According to r²SCAN, for one domain at 0 K, AlGaN3Sc (Cc) has an unsigned longitudinal piezoelectric modulus d in the c direction of 14.3 pC/N.

According to HSE06+D3, BF7S (P63mc) has a computed smallest direct band-gap energy Eg,dir of 7.97 eV, a calculated density of 1.97 g/cm^3 and a ΔE vs. competing phases of 9 meV/atom.